orthorhombic GeZrO4 (No. 65); DFT-PBE (remark: doubtful: it includes the strain energy of another functional's geometry); formation energy: -2.35 eV per atom